DFT results

CaTiSb3 (space group Pbcm, orthorhombic)
functional: r2SCAN+rVV10
field gradient Vzz (Ca): -0.58 ×10²¹ V/m²
field gradient's asymmetry (Ca): 0.24
quadrupole coupling size (Ca): 0.570 MHz
highest NQR line (Ca): 0.121 MHz
field gradient Vzz (Ti): -2.90 ×10²¹ V/m²
field gradient's asymmetry (Ti): 0.17